Computed values

When a Si atom (bonded to 1 O at 1.65 Å and 3 Si at 2.35 to 2.37 Å; 4.1 Å from the defect's centre; 2.3 Å into the Si from the interface) at interstitial H (charge -1; 0.7 Å into the Si from the interface) in a stack of Si4O5N2-covered Si(001) is calculated with PBEsol ΔSCF on HSE06 geometries (remark: atoms' shifts narrowly missed their lab check; one small model of the interface; the frozen core made Si's shifts 12% too large in test molecules), the defect-induced shift in the Si 2p binding energy of the same atom is -0.23 eV, the contribution of initial-state effects to the silicon 2p XPS shift compared with the same atom without the defect is -0.24 eV and the final-state component of the Si 2p CLS vs. the same atom in the defect-free cell is 0.01 eV.

When wurtzite AlN with Li on 12.5% of the cation sites and Ta on 12.5% of the cation sites (stress-free, one quasi-random Al36Li6Ta6N48 cell) is calculated with r²SCAN+rVV10 (remark: the gap is narrow, which makes responses unsure), the average Born effective charge of N perpendicular to the c axis is -2.60 e and the mean Z*_33 of N (3 ∥ c) is -2.89 e.

When the gas-phase dissociation Co(MeCp)H⁺ (rearranged) → CoH + MeCp⁺ is calculated with ωB97M-V//ωB97X-D3(BJ) (remark: not checked against measurements; a ground state's spin is unsure), the reaction energy for dissociation at 0 K is 3.86 eV.

We ran PBEsol ΔSCF on r²SCAN+rVV10 geometries on a Cl atom (in C3H7Cl2Si; bonded to Si; accepting an H bond from O; one of 2 alike) of reacted Si(nPr)Cl3 (split into C3H7Cl2Si (on O) and Cl (on Si)) on dehydrated amorphous SiO2 with strained, exposed Si sites and 1.4 free OH/nm² (adsorbate coverage of 0.69 per nm²) (remark: not checked against measurements; one small patch, and a learned potential made the glass; the surface is metastable, as it has a lower form; other products may be lower) and found that its core-level Cl 2p3/2 binding-energy shift (relative to Cl bonded to Si in gaseous Si(nPr)Cl3) is -0.43 eV.

We ran optB88-vdW//r²SCAN+rVV10 on the reaction [C2H5O]* + Hf(NMe2)4 → NMe2* + [C2H5O]Hf(NMe2)3 (Hf(NMe2)4 = tetrakis(dimethylamido)hafnium) at a full inhibitor layer of ethanol (bound by EtOH + OH* → C2H5O* + H2O; 5.6 per nm²), less one molecule per cell, on Cu native-oxide surrogate, Cu2O(100) with 5.6 bridging OH per square nanometer (lateral cell area: 1.43 nm²) (remark: not checked against measurements; other bonds change too) and found that its overall energy change of reaction from isolated reactants to isolated products is 0.64 eV.

We ran LAK on r²SCAN geometries on a Ga atom (bonded to 4 O; 3.09 Å from the defect) at an O vacancy holding two H (charge +2; as one H on metal and a hydroxyl; the missing O was bonded to 2 Ga and 2 Zn; nearest metals Ga at 1.8 Å, Zn at 2.6 Å, Zn at 2.9 Å, Ga at 3.0 Å and Zn at 3.1 Å) in amorphous ternary oxide containing gallium and zinc in a mole ratio of 1 to 1 (remark: such values missed their lab check; a learned potential made the glass) and found that its nuclear quadrupole coupling constant C_Q of ⁷¹Ga is -13.6 MHz.

We ran HISS on rhenium on the gallium site in monoclinic GaInO4Zn (space group P2/m) (cation-ordered cell, M = 2 μB at charge +2, M = 3 μB at charge +1) (remark: from an extrapolated curve; such values missed their lab check) and found that its structural relaxation energy of the q = +1 state from the atomic positions of the q = +2 state is 1.52 eV and its S_HR in charge state +1, from the geometry of charge state +2 is 47.

When sulfur-doped GaAs (F-43m) with a dopant concentration of 8.1×10²⁰ atoms/cm³ (3.7% of the arsenic replaced) (periodic dopants in charge state q = 0, undoped lattice parameters from r2SCAN, w/o SOC) is calculated with HSE06 on r²SCAN geometries (remark: this method missed its lab check), the rigid-band blue shift of the absorption edge of the undoped host at the same electron density is 0.811 eV, the optical mass for the same number of electrons added to the frozen bands of the undoped host is 0.204 m_e and the unscreened plasma energy E_p for an equal density of conduction electrons in the frozen band structure of the undoped crystal is 2.34 eV.

We ran HSE06 on a Ga dangling bond (backed by three N) with Si in place of the Ga near the interface of SiO2 on the polar faces of GaN (0.6 Å from the SiO2/Ga-face GaN(0001) interface (interface 1), on the GaN side) (remark: one site in one model) and found that its integrated spin density in charge state +1 is 1 μ_B, its d(Si–N), shortest bond of the Si atom, q = +1 is 1.773 angstrom, its IAO charge of the Si atom, charge state +1 is 1.11 e and its largest Hirshfeld atomic magnetic moment, on Si, in charge state +1 is 0.57 μ_B.

When an interstitial copper atom in cubic O3Sc2 (space group Ia-3) is calculated with HSE06 (remark: a lower state may be missing; this method missed its lab check on levels), the full width at half maximum of the emission band at 300 K for electron capture at charge +2 is 0.75 eV.

We ran B2GP-PLYP-D3(BJ)//ωB97X-D3(BJ) on the gas-phase ion-pair formation e⁻ + Zn(dmae)2 → Zn(dmae)⁻ (rearranged) + dmae⁺ (rearranged) + e⁻ (dmae: 2-dimethylaminoethoxo) (remark: not checked against measurements) and found that its thermochemical threshold at 0 K is 7.93 eV.

We ran harmonic transition-state theory on optB88-vdW//rev-vdW-DF2 on CH2C(a) → CHC(a) + H(a) on the Si-terminated (110) face of Mo5Si3 (remark: the same calculation in rev-vdW-DF2 missed its lab check on barriers; the barrier may be too low, as DFT didn't follow the whole path) and found that its log10 of the forward rate constant in s⁻¹ at 200 °C is 2.4, its log10 of the forward rate constant in s⁻¹ at 300 °C is 4.4, its log10 of the forward rate constant in s⁻¹ at 400 °C is 5.7 and its base-10 logarithm of the per-site reverse rate constant in s⁻¹ at 300 °C and unit coverages is 5.5.

When the reaction Ru(cymene)* + O* → Ru(cyclo[C(CH(CH2)(CH3))CHCHC(CH3)CHCH])* + OH* on Ru(10-15) (cymene: p-cymene) is calculated with rev-vdW-DF2 (remark: this method missed its lab check), the activation barrier with respect to the separately adsorbed reactants is 1.54 eV.

When interstitial chromium atom at a 30° Shockley partial dislocation in cubic Si (space group Fd-3m) (Burgers vector 1/6⟨112⟩, line along ⟨110⟩, glide plane (111), core structure: glide set, with its core atoms paired along the line, one defect per 15.4 Å of line) is calculated with dielectric-dependent r²SCAN hybrid on r²SCAN geometries (remark: the same calculation in r2SCAN missed its lab check), the segregation energy to the dislocation for charge state +1, sign chosen so that positive means attraction is 0.49 eV.

When scandium on the silicon site in 4H-CSi (4H, Si(k) site, q = -1, defect concentration 1×10²⁰ cm⁻³, T = 300 K, RTA, free-carrier scattering neglected) is calculated with HSE06 (partly with r²SCAN force constants) + T-matrix and Boltzmann transport (remark: the same calculation in r2SCAN missed its lab check on dopants that give free carriers; the defect's scattering is probably a little low; from a small supercell, whose images affect the defect strongly), the frequency up to which the spectral thermal conductivity integrates to 50% of κ_lat is 2.7 THz and the phonon mean free path ℓ at which the normalised accumulated κ is 50% is 1500 nm.

We ran optB88-vdW//rev-vdW-DF2 on N2(a) → 2 N(a) over Ni(111) (remark: not checked against measurements) and found that its ΔE_r (each adsorbed species calculated separately) is 0.09 eV.

We ran r²SCAN on an H atom (no metal; nearest O at 2.28 and 2.31 Å) with the most spin in its sphere at interstitial H (charge 0; as unbonded H; nearest metals Ga at 2.4 Å, Ga at 2.4 Å, Ga at 2.5 Å, Ga at 2.7 Å and Ga at 3.0 Å) in amorphous Ga2O3 (remark: a learned potential made the glass; this form is never the stable one in HSE06) and found that its isotropic part of the ¹H hyperfine tensor is 1308 MHz, its A_min(¹H) (hyperfine principal value of smallest magnitude) is 1301 MHz, its middle eigenvalue of the ¹H hyperfine matrix (ordered by magnitude) is 1310 MHz and its largest-magnitude principal value of the ¹H hyperfine tensor is 1313 MHz.

When monoclinic Hf0.5Zr0.5O2 of space group P21/c doped with La (6.25% of cation sites) and Al (6.25% of cation sites), compensated by vacancies on 3.12% of O sites (fully relaxed, single Hf14Zr14La2Al2O62 SQS) is calculated with HSE06 on r²SCAN+rVV10 geometries (remark: not checked against measurements; the polar phase is strongly distorted), the HOMO energy relative to the polar Pca2_1 phase, anion-aligned is -0.13 eV and the CBM position referenced to the CBM of the polar Pca21 phase, using anion alignment is 0.12 eV.

We ran optB88-vdW//rev-vdW-DF2 on the reaction C2* → 2 C* on Al/Sc-terminated Al3Sc(111) precovered with 13.8 Al per nm² (simulation cell of 1.16 nm² in the surface plane) (remark: not checked against measurements) and found that its ΔE_r (each adsorbed species calculated separately) is -1.10 eV.

When an interstitial potassium atom in zircon (O4SiZr) is calculated with G0W0 from r²SCAN + r²SCAN relaxation energies (remark: a lower state may be missing; the carriers may be the host's own; the host's gap may be too narrow; the carriers probably lie mostly on the host's atoms; not converged with the cell's size; not checked against measurements), the (0/+1) defect level above the top of the valence band is 5.72 eV.

When single Sc atom on unsupported 1H-phase WSe2 monolayer with one W atom removed (at its most stable site) is calculated with r²SCAN+rVV10, the height above the mid-plane of the sheet is 0.00 angstrom, the net Bader charge of Sc is 1.63 e, the nearest-neighbor Sc–Se distance is 2.63 angstrom and the nearest-neighbor Sc–W distance is 3.39 angstrom.

When transition state 3 for aqueous-phase rupture of the Si–N bond by H₂O with H3PO4 assistance in a Si(NH2)3-NHSiH3 cluster representing silicon nitride (3 further explicit waters, etchant at 1 mol/L, associative path; at this point: 3 H transfers) is calculated with B3LYP-D4/C-PCM, the Si–N distance to the leaving group is 1.720 angstrom and the magnitude of the imaginary wavenumber is 518 1/cm.

When atomic N adsorbed on Si-terminated NiSi2(111) is calculated with rev-vdW-DF2, the net charge of the adsorbed species by Bader analysis is -1.83 e, the adsorption-induced work function change at a coverage of one adsorbate per 1.15 nm² is 0.20 eV and the harmonic ν_max of the adsorbate is 625 1/cm.

We ran B2GP-PLYP-D3(BJ)//ωB97X-D3(BJ) on the gas-phase ion-pair formation e⁻ + MgCl(NEt2) → MgCl⁻ + NEt2⁺ (rearranged) + e⁻ (remark: not checked against measurements) and found that its thermochemical threshold at 0 K is 6.60 eV.

We ran LDA on tetragonal (P42/nmc) ZrO2 with Si on 6.25% of the cation sites (clamped to the polar phase's (111) plane at -1% biaxial strain, in its own lowest orientation, one quasi-random Zr30Si2O64 cell) (remark: not checked against measurements) and found that its calculated energy band gap (counting any defect levels) is 4.1 eV.

When tetrakis(dimethylamido)hafnium adsorbed on amorphous Si3N4 bearing 4.3 fluorine atoms and 4.3 NH groups per square nanometer (lateral cell area: 1.16 nm²) is calculated with transition-state theory on ωB97M-V//r²SCAN+rVV10 (remark: not checked against measurements; one patch of a glass that a learned potential made; the slab has a lower form), the activation energy for molecular desorption from the Arrhenius equation at 250 °C is 1.38 eV, the log10 of the first-order rate constant for molecular desorption in s⁻¹ at 150 °C is 5.4, the log10 of the first-order rate constant for molecular desorption in s⁻¹ at 250 °C is 8.6, the log10 of the first-order rate constant for molecular desorption in s⁻¹ at 350 °C is 10.7 and the log10 of the first-order rate constant for molecular desorption in s⁻¹ at 450 °C is 12.2.

When a van der Waals homobilayer of ZrSe2 (twist angle θ = 0°, AbC BcA stacking) (stacking sequence read from the bottom up, capital letters denote anions) is calculated with LDA (remark: not checked against measurements; rough, as the gap is nearly or fully closed), the relative stacking energy (AbC AbC taken as zero) is 56.84 meV per unit cell, the d_int (distance between the layers' facing atomic planes) is 3.043 angstrom, the ω_shear (rigid layers) is 6.4 1/cm and the rigid-layer LBM frequency is 32.1 1/cm.

We ran HSE06 on r²SCAN geometries on an O atom (bonded to 2 In and 1 Ga; 3.17 Å from the defect) at an O vacancy holding one H (charge +1; as H on metal; the missing O was bonded to 1 In and 2 Ga; nearest metals Ga at 1.8 Å, In at 2.0 Å, Ga at 2.7 Å, Ga at 3.0 Å and In at 3.2 Å) in amorphous In-Ga oxide (In:Ga = 1:1) (remark: such values missed their lab check; a learned potential made the glass; the sign means little, as η is near 1) and found that its C_Q(¹⁷O) is 4.47 MHz.

We ran LAK on r²SCAN geometries on an O vacancy (charge +1; the missing O was bonded to 2 In and 1 Zn; nearest metals In at 1.6 Å, Zn at 2.1 Å, In at 2.5 Å, In at 2.6 Å and Zn at 2.7 Å) in amorphous ternary oxide containing indium and zinc in a mole ratio of 5 to 1 (remark: not checked against measurements; a learned potential made the glass; it may ionize in a larger cell; this form is never the stable one in HSE06) and found that its second-moment width √M_2 of the full In, Ga and H ESR hyperfine envelope is 194.2 mT, its square root of the second central moment of the full EPR spectrum due to In, Ga and H hyperfine interactions without the nucleus contributing most is 34.6 mT and its fractional spin participation ratio in a supercell of approximately 170 atoms is 0.069.

We ran rev-vdW-DF2 on CH3CH(CH3)OH adsorbed on ethylbenzene-precovered Mo(110) (1.7 PhEt/nm²) (1.75 nm² cell, PhEt: ethylbenzene) (remark: this method missed its lab check on clean surfaces; the search may have missed a lower arrangement of the layer) and found that its surface binding energy of the adsorbate, E_b (negative if bound) is -0.83 eV.

When a C atom (in C7H18NSi, which has no bond to the surface; bonded to 3 H and Si; C-Si 1.87 Å) of reacted trimethyl(pyrrolidino)silane (turned into C7H18NSi (with H from the slab, with no bond to the surface)) on TiN(111) with a mixed O/OH termination (O:OH = 2:1) filling all sites of the next N layer (adsorbate coverage of 1.08 per nm²) is calculated with r²SCAN ΔSCF on r²SCAN+rVV10 geometries (remark: its lab check passed, but had no case like this; an idealized termination; other products may be lower; a charge-transfer final state, so the main line may lie higher), the Fermi-referenced C 1s XPS binding energy calibrated to a single measured peak is 286.28 eV.

We ran r²SCAN+rVV10 on a slab model of the antipolar orthorhombic Pbca HfO2 (010) surface (free-standing, 6 cation layers) (Miller indices referred to a 10.0 × 5.2 × 5.0 Å cell, under -1.5% biaxial strain, clean surfaces) (remark: not checked against measurements; the k-mesh can miss a band edge) and found that its electron affinity measured from the bulk E_C to the mean of the two surface vacuum levels is 3.51 eV.